DFT results

[HSE06] hexagonal Lu2Ni2GeSi (P-6m2) (remark: doubtful: it includes the strain energy of another functional's geometry): formation energy = -0.78 eV atom⁻¹
[PBEsol] hexagonal Nb6As5P (P-62m): formation energy = -0.80 eV atom⁻¹
[r2SCAN] Ag2ZnGeS2Se2 (Fmm2) (remark: without LO-TO splitting): highest Γ-point phonon frequency = 347 cm⁻¹
[r2SCAN] trigonal MgCdSnS3 (P3m1), +1% biaxial (11-20) strain at constant perpendicular cell length: lowest q = 0 optical phonon frequency ν_opt (minus sign if imaginary) = 47.53 cm⁻¹
[r²SCAN0] monoclinic Ba2YAg5S6 (C2/m), biaxially strained by +1% in the (010) plane: calculated E_g^dir = 3.211 eV
[HSE06] cubic AgIn2AlF6 (Fm-3m): formation energy = -2.39 eV atom⁻¹
[EAM (force field)] trigonal Ag2Al7 (P-31m): V/N = 16.7 A^3/atom
[HSE06] tetragonal MoB: calculated band gap = 0.00 eV; vs observed: band gap = 0 eV (α, metallic, no gap)
[PBEsol] CaLaNiCu (Amm2): lowest q = 0 optical phonon frequency ν_opt (minus sign if imaginary) = 85.83 cm⁻¹
[r²SCAN+SOC] Si3Ge7 (R3m), +1% biaxial strain in the (0001) plane: V/N = 22.3 A^3/atom
[LDA] Rb2PdH2 (I4/mmm): formation energy = -0.37 eV atom⁻¹
[HSE06] tetragonal MnAgZnIn (P4mm), under uniaxial strain of -1.5% in the [110] direction (remark: doubtful: it relaxed to a cell whose proportions differ from the given one's by over 8%): magnetization M = 0.99 μB per atom
[HSE06] HfAu2 (P6/mmm), on the lattice of HfCu2: calculated band gap = 0.00 eV
[PBEsol] MoNi2 (Cmcm): formation energy = -0.10 eV atom⁻¹
[PBEsol] monoclinic Ga2SSe2 (Cm) (remark: without LO-TO splitting): highest Γ-point phonon frequency = 325 cm⁻¹
[PET-OMat-S (machine-learned potential)] monoclinic InAg4Sn (C2/m): V/N = 20.1 A^3/atom
[optB88-vdW] triclinic LiAgCdSiSe3Te (P1) (remark: doubtful: it includes the strain energy of another functional's geometry): mixing energy relative to Ag2CdSiSe3Te and Li2CdSiSe3Te in the Cm structure = -2.257 meV per atom
[PBEsol] monoclinic SrAlSiN3 (P21): V/N = 12.2 A^3/atom
[PBEsol] trigonal Ru7Al2 (P-3m1): lowest q = 0 optical phonon frequency ν_opt (minus sign if imaginary) = 81.94 cm⁻¹
[LAK] cubic Ca3InO (Pm-3m), under 6 GPa pressure: calculated band gap = 0.00 eV
[PBEsol] monoclinic BaSrAu4Ag2Zn4 (C2/m), under 3 GPa pressure: V/N = 19.9 A^3/atom
[LDA] HgZn3Se2Te2 (Cm): V/N = 26.7 A^3/atom
[PBEsol] monoclinic Al3PAsSb (Cm) (remark: without LO-TO splitting): highest Γ-point phonon frequency = 413 cm⁻¹
[r2SCAN] trigonal Ta3Nb3CN2 (P3m1): cell parameter a = 3.113 Å, lattice constant c = 14.65 Å, D_calc = 11.64 g/cm³, average nearest-neighbor distance = 2.175 Å
[PBEsol] monoclinic Sb3GaAlAs5 (Cm): formation energy = -0.02 eV atom⁻¹
[PBEsol] cubic BaSr3Pd (Pm-3m): V/N = 43.9 A^3/atom
[PBEsol] trigonal YScAu2Ge2 (P3m1) (remark: without LO-TO splitting): highest Γ-point phonon frequency = 234 cm⁻¹
[r2SCAN] tetragonal AgPbSeF (P4/nmm), biaxially strained by -0.5% in the (001) plane (remark: without LO-TO splitting): highest Γ-point phonon frequency = 256 cm⁻¹
[DD-RSH-CAM] monoclinic C2H3AgClN (P21/m), under 4.5 GPa pressure: calculated E_g^dir = 5.475 eV
[LDA] HfNiGe (Pnma): electronic density of states near the Fermi level (within about 0.4 eV) = 0.384 states/eV per atom
[PBEsol] Mg3Hf2TiIr3Al3 (Imm2) (remark: doubtful): CBM effective mass = 1.44 m0
[PBEsol] trigonal ScKTe2 (P-3m1) (remark: without LO-TO splitting): highest Γ-point phonon frequency = 246 cm⁻¹